With DFT-LDA, we obtain for beryllium on the silicon site in bismuth orthosilicate (space group #220) (1 in 6) a total magnetization of the cell of 0.005 μB and a maximum local spin moment of 0.000 μB.
Calculations on the (10-11) surface of Rh2Pd3 (space group R-3m) (9.4 Å film) with r²SCAN yield a nearest-neighbor distance averaged over all atoms of 2.642 Å, a slab thickness between the outermost nuclei of 8.845 Å and a separation of the closest pair of atoms of 2.550 Å.
Calculations on Mg4Rh5Zn (space group #123) with r²SCAN yield a volume per atom of 14 Å³/atom.
Calculations on CaZn2TeO6 (space group #146) with SevenNet-0 (machine-learned potential) yield a G_H of 46.43 GPa, a Young's modulus (Voigt–Reuss–Hill average) of 124.0 GPa, an elastic stiffness coefficient c11 of 208.6 GPa, an elastic stiffness coefficient c12 of 113.0 GPa, an elastic stiffness coefficient c13 of 79.76 GPa and an elastic stiffness coefficient c33 of 177.1 GPa.
With r2SCAN+SOC, we obtain for Zr4V8W4C7N (space group #42) an average DOS within approximately ±0.4 eV of the Fermi level of 0.464 states/eV per atom.
Calculations on MgLaRh4 (space group #216) with r²SCAN yield a lattice constant a of 7.497 Å.
Calculations on a sheet of SbP (space group P-1) (2 layers) with HISS+SOC yield an average DOS within approximately ±0.2 eV of the Fermi level of 0.108 states/eV per atom.
Calculations on RbNa4I5 (space group #12) with r²SCAN yield a calculated direct band gap of 4.304 eV.
With HSE06+D3(BJ), we obtain for InGa2AlSe4 (space group #156) a calculated largest E_g near the Fermi energy of 1.553 eV and a calculated energy separation between the highest filled and lowest empty states of 1.553 eV.
Calculations on the (100) surface of In2SeS (space group P2/m) (18.5 Å film) with HSE03+SOC (remark: doubtful) yield a work function φ of 5.4 eV.
Calculations on Nd2Fe2O3Se2 (space group #139) with PBEsol+U yield an average DOS within approximately ±0.2 eV of the Fermi level of 1.045 states/eV per atom, a spin polarization near E_F of 60.48 % and a maximum local spin moment of 3.784 μB.
Calculations on a neutral Al interstitial in LaInAl (space group P31m) (27-atom cell, from the pure elements) with OFR2 (remark: doubtful: it includes the strain energy of another functional's geometry) yield an E_f of -1.1 eV.
With r²SCAN, we obtain for FeCo4Pt5 (space group #47) an average DOS within approximately ±0.4 eV of the Fermi level of 0.753 states/eV per atom, a spin polarization near E_F of -60.04 % and a maximum local spin moment of 3.245 μB.
Calculations on Cd substituting for Ag in Ti2Pd3Ag (space group P4mm) (1 in 4) with DFT-LDA (remark: doubtful: it includes the strain energy of another functional's geometry) yield a ΔE_sub of -0.2 eV.
With HSE, we obtain for LiAgMn2Zr2S8 (space group #44) (remark: not the ground state; doubtful: it includes the strain energy of another functional's geometry) a formation energy per atom of -1.2 eV atom⁻¹.
With DFT-LDA, we obtain for a (11-20)-oriented ζ-V4C3 surface (4.3 Å film) a work function φ of 4.0 eV.
With GGA-PBEsol, we obtain for a neutral niobium vacancy (site 2 of 2) in Ti4Nb3Pd (space group #47) (32-atom cell, from the pure elements) an E_f of 1.7 eV.
Calculations on a (010)-oriented Tl4SSe surface (space group #12) (8.7 Å film) with GGA-PBEsol yield an E_vac − E_VBM of 3.9 eV.
With r²SCAN, we obtain for barium on the potassium site in potassium hexafluorotechnetate(IV) (space group #147) (1 in 6) a ΔE_sub of -3.1 eV.
With HSE, we obtain for Ca2LaAlN (space group #65) an average DOS within approximately ±0.4 eV of the Fermi level of 0.578 states/eV per atom.
Calculations on VCrMnSi (space group F-43m) with PET-OMat-S (machine-learned potential) yield a G_H of 113.8 GPa, a Young's modulus (Voigt–Reuss–Hill average) of 285.6 GPa, an elastic stiffness coefficient c11 of 307.2 GPa, an elastic stiffness coefficient c12 of 137.3 GPa, an elastic stiffness coefficient c44 of 138.4 GPa and a Hill-averaged Poisson ratio of 0.255.
With r2SCAN+SOC, we obtain for a (100)-oriented BaSr8Ca4 surface (space group #87) (22.1 Å film) a calculated band-gap energy of 0.0 eV.
With GGA-PBEsol, we obtain for B substituting for C (site 3 of 7) in SiC (space group Cm) (14.3% B) an average DOS within approximately ±0.4 eV of the Fermi level of 0.137 states/eV per atom.
With GGA-PBEsol, we obtain for Ca2GaGeAs (space group #11) (remark: doubtful: it relaxed to a cell whose proportions differ from the given one's by over 8%) an average DOS within approximately ±0.4 eV of the Fermi level of 0.156 states/eV per atom.
Calculations on a (001)-oriented LiInSi2O6 pyroxene surface (10.1 Å film) with mBEEF yield an E_vac − E_VBM of 6.4 eV.
Calculations on niobium on the zirconium site (8-fold site) in Zr5MnSb3 (space group #193) (1 in 20) with GGA-PBEsol yield an average DOS within approximately ±0.4 eV of the Fermi level of 0.771 states/eV per atom.
Calculations on P substituting for O (2-fold site) in Rb3NaW2O8 (space group P-3m1) (1 in 16) with r2SCAN+D3(BJ)-ATM (remark: doubtful: it includes the strain energy of another functional's geometry) yield a ΔE_sub of 5.4 eV.
Calculations on HfTiVS4Te2 (space group #8) with HSE06+D3(BJ) yield a calculated band-gap energy of 0.0 eV.
With r²SCAN, we obtain for a neutral nitrogen vacancy (site 2 of 3) in Ca2LaTaN4 (space group #31) (32-atom cell, from the pure elements) an E_f of 3.9 eV.
With N12-SX, we obtain for a (10-10)-oriented β-polonium surface (8.2 Å film) a work function φ of 4.2 eV.
With HSE, we obtain for barium on the rubidium site in Cs2RbK2CuSb2 (space group #166) (1 in 4) a calculated largest E_g near the Fermi energy of 1.495 eV and a calculated energy separation between the highest filled and lowest empty states of 0.000 eV.
Calculations on germanium on the aluminum site (4-fold site) in SrAg2Al2 (space group #67) (1 in 12) with r²SCAN yield a ΔE_sub of 0.1 eV.